Compound; System; Functional; Remark; Result
a-HfO2 with an OH site density of 6.7 sites/nm²; "reaction HfCl4 → HfCl3* + Cl* at a full inhibitor layer of 1,2-ethanedithiol (bound by ethanedithiol + OH* → C2H5S2* + H2O; 3.3 per nm²), less one molecule per cell,, cell footprint 1.19 nm²"; ωB97M-V//r2SCAN+rVV10; "not checked against measurements; one patch of a glass that a learned potential made; the inhibitors move aside, over an unknown barrier"; reaction energy (from the separated reactants to the adsorbed products) -1.69 eV
clean (100) surface of TiN; "reaction GaMe3 → GaMe2* + Me* (GaMe3 = trimethylgallium) at a full inhibitor layer of butanethiol (bound by BuSH → C4H9S* + ½ H2; 5.6 per nm²), less one molecule per cell,, cell footprint 1.78 nm²"; rev-vdW-DF2//r2SCAN+rVV10; "not checked against measurements; from a constrained structure, not a true saddle; the inhibitors move aside, over an unknown barrier; the reference layer relaxed to a lower form"; "transition-state energy (relative to the separated reactants) 0.88 eV; activation barrier (from the adsorbed state) 1.25 eV; shift of the transition-state energy by the inhibitor (inhibited less uninhibited surface, each at its best site) 0.81 eV"
amorphous SiO2 with 4.1 OH per nm²; "reaction O-[C3H9Si]* + ZrCp(NMe2)3 → O-Zr(C5H5)(NMe2)2* + [C3H9Si]NMe2 (ZrCp(NMe2)3 = (cyclopentadienyl)tris(dimethylamido)zirconium) at a full inhibitor layer of (dimethylamino)trimethylsilane (bound by SiMe3(NMe2) + H* → SiC3H9* + C2H7N; 2.8 per nm²), less one molecule per cell,, 1.45 nm² cell"; ωB97M-V//r2SCAN+rVV10; "not checked against measurements; a spectator ligand has slipped on or left its metal; one patch of a glass that a learned potential made; the slab has a lower form"; reaction energy (from the separated reactants to the adsorbed products) -0.13 eV